Computed values

When the H adatom on C-precovered, Si-terminated Mo3Si(110) (8.9 C/nm²) (slab cell with a surface area of 1.35 nm²) is calculated with rev-vdW-DF2 (remark: this method missed its lab check on clean surfaces; the surface itself rearranges; may include a further rebuilding of the surface), the formation energy (against H2(g)) is -0.60 eV and the change in adsorption energy from the clean surface (positive if weaker) is -0.52 eV.
When a C atom (in C9H17N2O3Zr; bonded to 3 H and N; one of 3 alike) of the adsorbed product of the step O-Zr(C5H5)(NMe2)2* + O3 → O-Zr(C5H5)(NMe2)(NMeCH2-OOOH)* (earlier: ZrCp(NMe2)3 binds at O-H and loses NMe2 as HNMe2) on OH-terminated m-ZrO2(-111) (4.5 bridging OH nm⁻²) (surface concentration Γ = 0.75 nm⁻²) is calculated with r2SCAN on r2SCAN+rVV10 geometries (remark: the product may have lower forms), the Bader charge of C (ground state) is 0.31 e, the Bader charge of C (with the core hole, counting its charge) is -0.77 e, the adsorbate's gain of Bader electrons with the core hole (which overstates the charge transfer) is 0.17 and the range of the initial-state C 1s shifts over the like atoms (highest less lowest) is 0.41 eV.
We ran HSE06 on r2SCAN geometries on a Zn atom (neighbours O at 1.91, 1.95, 2.12, 2.24 and 2.31 Å; nearest metal Zn at 2.67 Å; 3.49 Å from the defect) at an O vacancy (charge +2; the missing O was bonded to 3 In and 1 Zn; nearest metals In at 2.3 Å, In at 2.3 Å, In at 2.4 Å, Zn at 2.8 Å and Zn at 3.3 Å) in amorphous indium gallium zinc oxide with an atomic ratio of In:Ga:Zn = 2:1:3 (remark: such values missed their lab check; a learned potential made the glass) and found that its quadrupole coupling C_Q of ⁶⁷Zn is -16.5 MHz and its field-gradient asymmetry η is 0.57.
We ran PBEsol on N at the coincidence boundary between Cu (001) and TiN (001) (one impurity atom per 0.83 nm², near-coincidence match of 13:9 surface cells, in-plane rotation 33.7°, misfit accommodated by straining TiN 1.5% and 1.5%) (remark: the same calculation in r2SCAN missed its lab check; an idealized interface, with no sites tried inside the TiN) and found that its Rice-Wang change in the work of separation per solute atom (negative if embrittling) (solute on the TiN fracture surface) is 0.44 eV.
When Mn on Al's site at the As core of the perfect 60° dislocation in AlAs (F-43m) (Burgers vector 1/2⟨110⟩, line along ⟨110⟩, glide plane (111), core structure: glide set, with a 5/7 ring and a single period, one defect per 16.1 Å of line) is calculated with HSE06 on r2SCAN geometries (remark: the same calculation in r2SCAN missed its lab check in Si; includes the potential of a charged line, which depends on the cell), the binding energy to the dislocation (positive if they attract, Fermi level 0.65 eV above the valence band) is 1.29 eV and the binding energy to the dislocation (positive if they attract, Fermi level 1.65 eV above the valence band) is 0.48 eV.
When the first transition state (TS1) for breaking the Si-N bond of the Si3N4 model cluster Si(NH2)2F-NHSiH3 with OH⁻(aq) (6 further explicit waters, etchant at 1 mol/L, associative path; at this point: Si-O forms and H transfer) is calculated with ωB97M-V/SMD//B3LYP-D4, the Si-N Wiberg bond order (bond to the leaving group) is 0.76, the intrinsic atomic orbital charge on the central Si is 1.84 e, the intrinsic atomic orbital charge on the leaving N is -1.20 e and the Si-O Wiberg bond order (forming bond) is 0.11.
We ran PBEsol ΔSCF on r2SCAN+rVV10 geometries on an O atom (in C9H17N2O3Zr; bonded to O and C; accepting an H bond from O) of the adsorbed product of the step O-Zr(C5H5)(NMe2)2* + O3 → O-Zr(C5H5)(NMe2)(NMeCH2-OOOH)* (earlier: ZrCp(NMe2)3 binds at O-H and loses NMe2 as HNMe2) on α-cristobalite SiO2(101) surface with 4.9 single silanol groups per nm² (surface concentration Γ = 0.61 nm⁻²) (remark: its lab check passed, but had no case like this; the product may have lower forms; less sure, as electrons probably drifted into a level that the hole pulls down) and found that its core-level O 1s binding energy (from the vacuum level of the adsorbate-free surface, calibrated to one measured line) is 539.18 eV and its core-level O 1s binding-energy shift (relative to the substrate's own line) is 1.24 eV.
When N on O's site next to Si on Al's site in theta-Al2O3 (C2/m) (in its lowest form at each charge) is calculated with HSE06 (remark: the pair may not be bound; not checked against measurements), the lowest principal value of the elastic dipole (positive if it expands the crystal) (charge +2, Fermi level at the valence band top) is -11.8 eV, the middle principal value of the elastic dipole (positive if it expands the crystal) (charge +2, Fermi level at the valence band top) is 5.6 eV and the highest principal value of the elastic dipole (positive if it expands the crystal) (charge +2, Fermi level at the valence band top) is 10.7 eV.